{"formula": "HfTiN2", "sg": "P4/mmm", "xc": "DFT (r2SCAN)", "modulus of elasticity in shear [GPa]": 182, "elastic modulus [GPa]": 451}
{"formula": "tetragonal Au2 Cu1 O4", "sg": "I41/a, #88", "xc": "r²SCAN+U", "modulus of elasticity in shear [GPa]": 23, "elastic modulus [GPa]": 61}
{"formula": "trigonal Cl6 Mg1 Ti1", "sg": "P-31m, #162", "xc": "r²SCAN+U+rVV10", "modulus of elasticity in shear [GPa]": 8, "elastic modulus [GPa]": 19}
{"formula": "trigonal Cu1 Si1 Te2", "sg": "P3m1, #156", "xc": "DFT (r2SCAN)", "modulus of elasticity in shear [GPa]": 25, "elastic modulus [GPa]": 66}